Simulation summary

| Compound | Symmetry | System | Functional | Remark | Electron effective mass [electron masses] |
|---|---|---|---|---|---|
| Br1 Cl2 K3 | P3̄m1 | -2% biaxial strain in the (0001) plane | PBE | - | 0.39 |
| Hf1 O8 Ti3 | C2/m | +1.5% uniaxial strain along [001] | GFN1-xTB (tight binding) | doubtful | 1.31 |
| Mo1 Se3 Te1 W1 | P3m1 | - | r2SCAN+D3(BJ) | - | 0.46 |
| TiSiC2 | P63mc | +1.6% biaxial strain in the (11-20) plane | SCAN | - | 0.69 |